Calculated properties

* Zn6Se2TeS3 [P1]: SevenNet-0+D3(BJ) (machine-learned potential) shear modulus (VRH average) 20.47 GPa, E_VRH 55.59 GPa, maximum zone-centre phonon frequency ω_max of the modelled cell 266.6 cm^-1, enthalpy of mixing ΔH_mix from the Cc end members Zn₃SeTe₂ and Zn₃SeS₂ 22.53 meV per atom, Poisson's ratio (Voigt–Reuss–Hill average) 0.358, longitudinal wave velocity of the polycrystalline aggregate 4.347 km/s
* InGa3Al2P6 [Pmm2]: GFN1-xTB (tight binding) shear modulus (VRH average) 36.36 GPa, E_VRH 93.21 GPa, Poisson's ratio (Voigt–Reuss–Hill average) 0.282, empirically estimated Vickers hardness 5.490 GPa, longitudinal wave velocity of the polycrystalline aggregate 5.881 km/s, shear sound speed (polycrystalline) 3.241 km/s